{"formula": "orthorhombic VNiB (vanadium nickel boride)", "sg": "Pnma", "xc": "r2SCAN meta-GGA", "enthalpy of formation [eV atom⁻¹]": -0.58}
{"formula": "tetragonal Tm2Au2Sn intermetallic", "sg": "P42/mnm", "xc": "r2SCAN meta-GGA", "enthalpy of formation [eV atom⁻¹]": -0.93}
{"formula": "monoclinic TaS3", "sg": "P21/m", "xc": "vdW-DF3-opt2", "enthalpy of formation [eV atom⁻¹]": -0.92}
{"formula": "rhombohedral Au3InO6 (gold indium oxide)", "sg": "R-3", "xc": "r2SCAN meta-GGA", "enthalpy of formation [eV atom⁻¹]": -0.50}